Computed values

r2SCAN+rVV10 run on HgPdS2 (C2/m) finished: total magnetic moment per atom = 0.00 μB/atom
r²SCAN run on CsAu3S2 (P-3m1) finished: total magnetic moment per atom = 0.00 μB/atom
GGA-PBEsol run on KBSe3 (Cc) finished: total magnetic moment per atom = 0.00 μB/atom
r2SCAN+rVV10 run on Rb2BaCaBr6 (Fm-3m, no. 225) finished: total magnetic moment per atom = 0.00 μB/atom
r²SCAN run on KSbO2 (C2/c, no. 15) finished: total magnetic moment per atom = 0.00 μB/atom
HSEsol run on CsHgSb (P63/mmc, no. 194) finished: total magnetic moment per atom = 0.00 μB/atom
HSE06 run on Sr3Sc2O5Cl2 (I4/mmm, no. 139) finished: total magnetic moment per atom = 0.00 μB/atom
GGA-PBE run on Ni2Al2Si (P-3m1, no. 164) finished: total magnetic moment per atom = 0.00 μB/atom